Simulation summary

crystal  symmetry  system  functional  result
Mg4O3S  I-42m  at 12 GPa  r2SCAN meta-GGA  frequency of the lowest Γ-point optical mode (negative values denote imaginary frequencies) 229.8 cm^-1; orientationally averaged electronic relative permittivity εr,∞ 3.482; n_avg (long-wavelength limit, mean over directions) 1.866; birefringence Δn (ne − no) 0.058
Co3PtN  Pm-3m  +1% biaxial strain in the (001) plane  DFT (PBEsol)  frequency of the lowest Γ-point optical mode (negative values denote imaginary frequencies) 106.1 cm^-1
orthorhombic Ti2V  #63  -  MACE-MPA-0 (machine-learned potential)  frequency of the lowest Γ-point optical mode (negative values denote imaginary frequencies) 12.71 cm^-1
Hf2Se3Te  P3m1  -  HSE06+D3(BJ)  frequency of the lowest Γ-point optical mode (negative values denote imaginary frequencies) 27.29 cm^-1
cubic Mg2Sr  #227  -  HSE06 hybrid DFT  frequency of the lowest Γ-point optical mode (negative values denote imaginary frequencies) 103.0 cm^-1
Sr4SeS2Te  Pmmm  -  DFT (PBEsol)  frequency of the lowest Γ-point optical mode (negative values denote imaginary frequencies) 55.66 cm^-1; orientationally averaged electronic relative permittivity εr,∞ 5.367; n_avg (long-wavelength limit, mean over directions) 2.317
tetragonal Cu2HgPbS4  #121  at a pressure of 4 GPa  HSE06 hybrid DFT  frequency of the lowest Γ-point optical mode (negative values denote imaginary frequencies) 41.25 cm^-1
tetragonal AgCuIn2Te4  #82  at a pressure of 4 GPa  HSE06 hybrid DFT  frequency of the lowest Γ-point optical mode (negative values denote imaginary frequencies) 32.07 cm^-1